First-principles data

1. TaNbN [P31m], O substituting for N (site 2 of 2), 1 in 9: DFT (r2SCAN) substitution energy -0.53 eV
2. ordered CdS0.8Se0.2(100) slab [#44], 8.3 Å film: PBEsol+D3 CBM depth below vacuum 4.41 eV
3. CoMnP2(010) slab [#31], 10.2 Å film: DFT (PBEsol) (remark: doubtful) workfunction 4.93 eV
4. rutile titanium dioxide(100) slab, 11.5 Å film: hybrid DFT (HSE06) theoretical minimum vertical band gap 3.585 eV; vs experimental value: bulk TiO2 (rutile, P42/mnm): smallest direct gap = 3.2 eV
5. KCaCO3F(11-20) slab [#187], 7.6 Å film: PBE+D3(BJ) theoretical band-gap energy 4.24 eV
6. SbVC2 [#160]: PBE+D2 (remark: doubtful: the gap is so narrow that the bands may be crossed or inverted) theoretical band-gap energy 0.08 eV
7. wolframite InTaO4 [P2/c]: DFT (LDA) theoretical minimum vertical band gap 3.751 eV
8. Sr3P4 [#43]: LAK (remark: doubtful: it includes the strain energy of another functional's geometry) E_f -1.10 eV/atom
9. CoNiSnSi(110) slab [#99], 9.1 Å film: DFT (LDA) workfunction 4.79 eV
10. ordered CdS0.25Se0.25Te0.5 [#160]: DFT (PBEsol) bulk modulus 47 GPa
11. chromium tribromide, two-dimensional structure: DFT (PBEsol) mean nearest-neighbour distance 2.478 Å, thickness between the outermost atoms 2.836 Å, unit-cell parameter a 6.289 Å, average bond length from Br to its 2 closest atoms 2.478 Å
12. CoCuSn(11-20) slab [#194], 8.5 Å film: DFT (PBEsol) workfunction 4.59 eV
13. Nb3VSe8 [P3m1], neutral V-on-Nb antisite (site 3 of 3), 36-atom cell: DFT (PBEsol) electronic density of states near the Fermi level (within about 0.4 eV) 0.730 states/eV per atom, net μ_spin per cell 0.000 μB, maximum atom-resolved spin moment 0.000 μB
14. gold(110) slab [#229], 6.9 Å film: DFT (r2SCAN) workfunction 5.19 eV; vs experimental value: Au (fcc, Fm-3m): work function = 5.2 eV (single crystal, (110) face)
15. chromia [#167], zinc-on-chromium substitution, 1 in 16: DFT (r2SCAN) unit-cell parameter a 4.963 Å, c 13.63 Å, mean distance between the dopant and its 6 nearest neighbours 2.093 Å, change in average atomic volume 0.073 %
16. Ca2H2ClBr [#99], selenium-on-chlorine substitution, 1 in 4: PBE+D4 net μ_spin per cell 0.926 μB, maximum atom-resolved spin moment 0.360 μB
17. HfMoN2 [P-6m2]: PET-OMat-S (machine-learned potential) cell volume per atom 10.9 Å^3/atom
18. Sc5InN6 [#65], oxygen-on-nitrogen substitution (site 3 of 4), 1 in 12: DFT (PBEsol) unit-cell parameter a 4.499 Å, cell length b 13.47 Å, c 4.515 Å, mean distance between the dopant and its 6 nearest neighbours 2.299 Å, change in average atomic volume -0.371 %
19. B2SbAs [#160], neutral boron vacancy defect (next to 3 As and 1 Sb), 32-atom cell: DFT (r2SCAN) avg. 1NN radial relaxation around the defect (+ outward, − inward) 0.010 Å, largest host-atom relaxation distance 0.127 Å
20. PtNi2(100) slab [#71], 5.3 Å film: vdW-DF-C09 electronic density of states near the Fermi level (within about 0.2 eV) 1.942 states/eV per atom, near-E_F spin polarization -75.38 %, maximum atom-resolved spin moment 0.853 μB
21. Cu4O3 [#141], neutral oxygen vacancy defect (site 1 of 2), 28-atom cell: DFT (PBEsol) (remark: doubtful) net μ_spin per cell 1.667 μB
22. B1 zinc oxide(001) slab, 6.4 Å film: DFT (PBEsol) ionization energy 5.14 eV; vs experimental value: ZnO (P63mc): ionisation energy = 7.82 eV (photothreshold)
23. wurtzite magnesium telluride(10-10) slab, 12.0 Å film: HSE06@PBE ionization energy 6.31 eV
24. Ga3AsSb2(100) slab [#119], 8.4 Å film: PBE+D3(BJ) (remark: doubtful: it includes the strain energy of another functional's geometry) surface formation energy 0.67 J m-2